| formula | space group | case | expt. | method | remark | result |
|---|---|---|---|---|---|---|
| AlRhAgPt | Pmmm | - | - | PET-OMat-S (machine-learned potential) | - | formation energy -0.40 eV/atom |
| ordered In0.5Al0.5P | P-4m2 | +0.5% [110] uniaxial strain | - | GFN1-xTB (tight binding) | without LO-TO splitting | top zone-centre optical mode 367 cm⁻¹ |
| anatase-type zirconia | - | - | ZrO2 (baddeleyite, P21/c): size of the birefringence 0.07 (single crystal, at 589 nm); ZrO2 (phase not stated): electronic permittivity 4.8 (refractive index squared), refractive index 2.2 (at 633 nm) | DFT-PBE | - | average high-frequency dielectric constant 4.423; static refractive index n(0) averaged over directions 2.103; optical birefringence (extraordinary minus ordinary) -0.048 |
| germanium monoxide | Cmc21 | - | - | DFT (LDA) | - | electron band mass 0.38 mₑ |
| AlAgSeTe | Cc | -3.6% (001) biaxial strain | - | PET-OMAD-S (machine-learned potential) | - | volume per atom 26.3 Å³ per atom |
| L12 Pt3Zn | Pm-3m | on the lattice of Pt3Ag | - | PET-OMAD-S (machine-learned potential) | without LO-TO splitting | top zone-centre optical mode 171 cm⁻¹ |
| Mo3WS6Se2 | Pm | - | - | r2SCAN+D3(BJ) | - | formation energy -0.96 eV/atom |
| Sn4PbTe5 | I4/mmm | +2% (100) biaxial strain | - | DFT (LDA) | - | calculated band gap 0.00 eV |